CCSD(T)//ωB97X-D3(BJ) predicts that the gas-phase dissociative electron attachment e⁻ + C5Me5 → C9H12 (SMILES CC1=C(C)C(C)=C(C)[C]1) + CH3⁻ (parent molecule: pentamethylcyclopentadienyl radical) (remark: not checked against measurements) has a thermochemical threshold Eth(0 K) of 4.41 eV. r2SCAN-D4//ωB97X-D3(BJ) gives the polar dissociation of an isolated AlCl3(CO) molecule to AlCl3⁻ and CO⁺ by electron impact (remark: not checked against measurements) a thermochemical threshold Eth(0 K) of 12.94 eV. CCSD(T)//ωB97X-D3(BJ) predicts that the TiHF2 + H⁺ + 2e⁻ channel in the electron ionization of gas-phase TiH2F2 (remark: not checked against measurements) has a thermochemical threshold Eth(0 K) of 16.04 eV. B2GP-PLYP-D3(BJ)//ωB97X-D3(BJ) predicts that the Ti(NH2)2 + Cl⁺ + 2e⁻ channel in the electron ionization of gas-phase TiCl(NH2)2 (remark: not checked against measurements) has a thermochemical threshold Eth(0 K) of 17.95 eV. r2SCAN-D4//ωB97X-D3(BJ) predicts that dissociative electron attachment to gas-phase IrBr(CO)3 producing IrBr(CO)2⁻ and CO (remark: not checked against measurements) has a thermochemical threshold Eth(0 K) of -0.60 eV. PBE0-D3(BJ)//ωB97X-D3(BJ) gives electron attachment to an isolated La(SH)2 molecule with dissociation into neutral La(SH) and the SH⁻ anion (remark: not checked against measurements) a thermochemical threshold Eth(0 K) of 1.60 eV. CCSD(T)//ωB97X-D3(BJ) predicts that the gas-phase dissociative ionization e⁻ + InMeBr2 → InBr2 + CH3⁺ + 2 e⁻ (remark: not checked against measurements) has a thermochemical threshold Eth(0 K) of 12.43 eV. CCSD(T)//ωB97X-D3(BJ) gives the gas-phase dissociative ionization e⁻ + SiClBr2I → SiClBr2 + I⁺ + 2 e⁻ (remark: not checked against measurements) a thermochemical threshold Eth(0 K) of 13.22 eV. CCSD(T)//ωB97X-D3(BJ) predicts that the gas-phase dissociative electron attachment e⁻ + Y(OMe)2 → Y(OMe) + OCH3⁻ (remark: not checked against measurements) has a thermochemical threshold Eth(0 K) of 2.81 eV. B2GP-PLYP-D3(BJ)//ωB97X-D3(BJ) predicts that the TaF4 + H⁺ + 2e⁻ channel in the electron ionization of gas-phase TaHF4 (remark: not checked against measurements) has a thermochemical threshold Eth(0 K) of 16.44 eV. B2GP-PLYP-D3(BJ)//ωB97X-D3(BJ) gives dissociative electron capture by gaseous BiF2 to give BiF + F⁻ (remark: not checked against measurements) a thermochemical threshold Eth(0 K) of 0.43 eV. B2GP-PLYP-D3(BJ)//ωB97X-D3(BJ) predicts that the gas-phase dissociative electron attachment e⁻ + SeMeBr → SeMe + Br⁻ (remark: not checked against measurements) has a thermochemical threshold Eth(0 K) of -1.11 eV. B2GP-PLYP-D3(BJ)//ωB97X-D3(BJ) gives dissociative electron attachment to gas-phase MoO(OH)2 producing MoO(OH)⁻ and OH (remark: not checked against measurements; a ground state's spin is unsure) a thermochemical threshold Eth(0 K) of 3.42 eV. B2GP-PLYP-D3(BJ)//ωB97X-D3(BJ) gives the dissociative (e,2e) ionization of gas-phase WF(OH) to OH⁺ and neutral WF (remark: not checked against measurements; a ground state's spin is unsure) a thermochemical threshold Eth(0 K) of 18.52 eV. PBE0-D3(BJ)//ωB97X-D3(BJ) gives the gas-phase dissociative ionization e⁻ + SiMeF2 → SiF2 + CH3⁺ + 2 e⁻ (remark: not checked against measurements) a thermochemical threshold Eth(0 K) of 11.94 eV. B2GP-PLYP-D3(BJ)//ωB97X-D3(BJ) predicts that dissociative ionization of gas-phase GaFBr by electron impact to give GaBr⁺ + F + 2e⁻ (remark: not checked against measurements) has a thermochemical threshold Eth(0 K) of 12.68 eV. PBE0-D3(BJ)//ωB97X-D3(BJ) gives dissociative ionization of gas-phase GeH2(OH) by electron impact to give GeH(OH)⁺ + H + 2e⁻ (remark: not checked against measurements) a thermochemical threshold Eth(0 K) of 10.75 eV. r2SCAN-D4//ωB97X-D3(BJ) gives the gas-phase dissociative electron attachment e⁻ + TiCl(NMe2)2 → Ti(NMe2)2⁻ + Cl (remark: not checked against measurements) a thermochemical threshold Eth(0 K) of 4.95 eV. B2GP-PLYP-D3(BJ)//ωB97X-D3(BJ) gives e + Rh(CO)(N2) → N2 + Rh(CO)+ + 2e (dissociative ionization, gas phase) (remark: not checked against measurements) a thermochemical threshold Eth(0 K) of 8.88 eV. PBE0-D3(BJ)//ωB97X-D3(BJ) predicts that the gas-phase ion-pair formation e⁻ + Sn(CH2SiMe3)Cl3 → SnCl3⁻ + CH2SiMe3⁺ (rearranged) + e⁻ (remark: not checked against measurements) has a thermochemical threshold Eth(0 K) of 5.32 eV. PBE0-D3(BJ)//ωB97X-D3(BJ) predicts that dissociative electron capture by gaseous CBrI2 to give CI2 + Br⁻ (remark: not checked against measurements) has a thermochemical threshold Eth(0 K) of -0.61 eV. CCSD(T)//ωB97X-D3(BJ) gives the gas-phase dissociative ionization e⁻ + Al(vinyl)Cl2 → AlCl2⁺ + C2H3 + 2 e⁻ (remark: not checked against measurements) a thermochemical threshold Eth(0 K) of 11.77 eV. CCSD(T)//ωB97X-D3(BJ) gives the SO2 + O⁺ + 2e⁻ channel in the electron ionization of gas-phase SO3 (remark: not checked against measurements) a thermochemical threshold Eth(0 K) of 16.92 eV. B2GP-PLYP-D3(BJ)//ωB97X-D3(BJ) predicts that the gas-phase ion-pair formation e⁻ + GeMe(OH)3 → Ge(OH)3⁻ + CH3⁺ + e⁻ (remark: not checked against measurements) has a thermochemical threshold Eth(0 K) of 10.77 eV.